Simulation summary

Crystal; Space group; Theory; Result
sodium zinc tin arsenide (Na2Zn7Sn2As8); P-4m2; r²SCAN+rVV10; "density 5.33 g/cm³; energy above competing phases 15 meV/atom; cohesive energy 2.71 eV/atom"
magnesium gallium technetium nitride (MgGa14TcN16); Cm; r²SCAN; bulk modulus 188 GPa
intermetallic Pt2SnBi; P-6m2; r²SCAN+rVV10; volume 21.3 Å³ per atom
N2 O5 Ta2 Y2; I41/amd; r²SCAN; "density 7.75 g/cm³; cohesive energy 7.25 eV/atom"